Crystal; Symmetry; System; Method; Remark; Ionization energy [eV]
orthorhombic GdSeO3Cl; Pnma; (010) facet, film thickness 3.5 Å; DFT (PBEsol); -; 7.02
monoclinic AgIBr2; C2/m; (100) facet, film thickness 3.7 Å; PBEsol+D3(BJ); -; 5.44
GeSi4; I41/amd; (001) surface, 13.7 Å film, hydrogen-capped; hybrid DFT (HSE06); -; 5.20
tetragonal Al2CS; I-42d; (110) facet, film thickness 8.9 Å; r2SCAN+D3(BJ); -; 5.19
pyrite-type MgTe2; -; (110) facet, film thickness 9.9 Å; DFT (r2SCAN); -; 5.18
monoclinic MgAl2GeO6; C2/c; (001) facet, film thickness 10.0 Å; hybrid DFT (HSE06); -; 8.21
orthorhombic ordered Hg0.5Zn0.5S; Pmc21; (010) facet, film thickness 20.7 Å; HSEsol; -; 6.31
monoclinic ordered Hg0.2Zn0.8S0.6Te0.4; Cm; (010) facet, film thickness 8.1 Å; DFT (PBEsol); -; 5.61
SbSeCl; -; 2D form; rVV10; doubtful; 5.92
orthorhombic Cu2HgGeSe2Te2; Fmm2; (110) facet, film thickness 8.9 Å; r2SCAN+SOC; -; 4.90
orthorhombic B5P2AsSb2; Imm2; (010) facet, film thickness 3.4 Å; DFT (PBEsol); -; 5.15
monoclinic ordered GeS0.5Te0.5; P21/m; (100) facet, film thickness 17.3 Å; HSEsol+SOC; -; 4.75
ZnGeO3 ilmenite; -; (10-11) facet, film thickness 16.5 Å; hybrid DFT (HSE06); -; 8.13
TlOCl; -; I incorporated on the Cl sublattice (ICl) in a sheet, substitution level 1/8; DFT (PBEsol); doubtful; 7.12
hexagonal NaICl2; P63/mmc; (10-10) facet, film thickness 11.4 Å; DFT (r2SCAN); -; 6.25
tetragonal ordered Mg0.75Zn0.25O; P4/nmm; (100) facet, film thickness 6.0 Å; hybrid DFT (HSE06); -; 5.47
monoclinic PdSeO3; C2/m; 2D form, 1-layer slab; optB88-vdW; -; 4.81
orthorhombic ordered Cd0.5Zn0.5S0.5Se0.5; Pmn21; (100) facet, film thickness 6.1 Å; r2SCAN+D4; -; 6.18
CdZn2Se3; Cc; (010) surface, 6.1 Å film; hybrid DFT (HSE06); -; 6.16
SnGe3; C2; (100) surface, 10.4 Å film, hydrogen-capped; DFT (PBEsol); -; 4.37
NiTa2F12; P-1; sheet, 2 layers; LDA+U; -; 9.23
orthorhombic Ca2PtO4; Pbam; (100) facet, film thickness 14.3 Å; hybrid DFT (HSE06); -; 5.20
tetragonal RbLiZnO2; I-4m2; (100) facet, film thickness 5.2 Å; hybrid DFT (HSE06); -; 4.34
anticotunnite Li2O; -; (001) facet, film thickness 8.7 Å; hybrid DFT (HSE06); -; 4.68